First-principles data

Compound	Functional	Remark	Shortest N–Ru bond length between adsorbate and surface [Å]	Shortest C–Ru bond length between adsorbate and surface [Å]	Shortest Si–Ru bond length between adsorbate and surface [Å]	Shortest H–Ru bond length between adsorbate and surface [Å]	Longest intra-adsorbate C-N bond length [Å]	C–C bond distance in the adsorbate [Å]
SiHN(C(CH3)(NCH3))(CH3) adsorbed on Ru(10-15)	rev-vdW-DF2	some starts fell apart, so it may be short-lived	2.08	2.13	2.39	1.72	1.48	1.51